First-principles data

Calculations on AlNbRu2Co2 (space group Imm2) with r2SCAN yield a near-Fermi-level density of states (DOS, window half-width ≈ 0.2 eV) of 0.912 states/eV per atom.
With PET-MAD-S 1.6 (machine-learned potential), we obtain for NaHgS (space group C2/m, monoclinic) a B_0 of 16 GPa.
Calculations on Fe3Ir8 (space group C2/m, monoclinic) with PBEsol yield a lattice parameter a of 8.401 angstrom, a unit-cell parameter b of 3.755 angstrom, a unit-cell edge length c of 9.607 angstrom, a density ρ of 19.36 g cm⁻³, a nearest-neighbor distance averaged over all atoms of 2.639 angstrom and a conventional unit cell angle β of 105.2 °.
With MACE-MPA-0+D3(BJ) (machine-learned potential), we obtain for BiSb3P4Te4 (space group P1, triclinic) (remark: without LO-TO splitting) a maximum zone-center phonon frequency (no LO-TO splitting) of 336 cm⁻¹.
Calculations on Cd5Zn2S6Se (space group R3m, rhombohedral) with PET-OMAD-S (machine-learned potential) yield a single-crystal elastic constant C44 of 16.55 GPa, a polycrystalline Poisson's ratio ν (Hill average) of 0.357, a speed of sound (longitudinal, polycrystalline) of 4.246 km/s, an isotropic aggregate V_S of 2.000 km/s and a Debye temperature derived from elastic moduli of 233.7 K.
Calculations on InHfTi2N4 (space group P2/m, monoclinic) with PET-OMat-S (machine-learned potential) yield a formation energy from the elements of -1.10 eV atom⁻¹.
Calculations on Rb2KNaCu2P2 (space group Pm, monoclinic) with r2SCAN yield a hole effective mass (harmonic mean over directions) of 1.860 m0.
Calculations on Sc2Rh4TlAl (space group P4/mmm) with PBEsol yield a calculated E_gap of 0.00 eV.
With r2SCAN, we obtain for K4ThSe4 (space group C2/m, monoclinic) an average volume per atom of 37.3 Å3/atom.
Calculations on Mn3IrRhTe8 (space group Cm, monoclinic) (at 4 GPa) with rMS-RPBEl yield a near-Fermi-level density of states (DOS, window half-width ≈ 0.4 eV) of 0.579 states/eV per atom, a spin polarization near the Fermi level of -1.55 % and a largest local spin magnetic moment μ_spin of 3.469 μ_B.
Calculations on Ga2SeTe2 (space group R3m) (on the lattice of Sb2SeTe2) with LDA (remark: doubtful: a control may not isolate what it is meant to, or may not be quite as described) yield a near-Fermi-level density of states (DOS, window half-width ≈ 0.2 eV) of 0.403 states/eV per atom.
With PBEsol+DMFT, we obtain for Ba2WTiO6 (space group Fm-3m, cubic) a highest long-lived on-site d-electron moment in the paramagnetic (PM) phase of 0.115 μ_B, a max. instantaneous d moment of 1.308 μ_B and a QP mass enhancement of 1.097.
Calculations on Mn3GaVSe8 (space group R3m, rhombohedral) with HSE06 (remark: doubtful) yield a largest local spin magnetic moment μ_spin of 3.484 μ_B.
Calculations on β-RbCuC2 with PBEsol yield a median of the energy distribution of optical transitions of 4.126 eV.
Calculations on In3BP4 (space group R-3m) (at 6 GPa) with PBEsol yield a lattice parameter a of 3.589 angstrom, a unit-cell edge length c of 35.75 angstrom, a density ρ of 5.984 g cm⁻³ and a nearest-neighbor distance averaged over all atoms of 2.487 angstrom.
Calculations on B3 beryllium telluride (+2.4% uniaxial strain along [110]) with PBEsol yield a hole effective mass (harmonic mean over directions) of 0.279 m0, an elastic strain energy of 3.751 meV per atom and a uniaxial stress (+ tensile, − compressive) of 2.357 GPa.